With DFT (PBEsol), we obtain for BaBeAsH [P3m1, No. 156] a lowest optical phonon at the zone centre (negative if imaginary) of 129.2 cm⁻¹, a mean electronic relative permittivity of 9.797, a long-wavelength refractive index (mean over directions) of 3.130 and a birefringence (extraordinary less ordinary index) of -0.175.
With DFT (PBEsol), we obtain for Nb₂VS₃ [R32, No. 155] a volume of 14 Å³ per atom.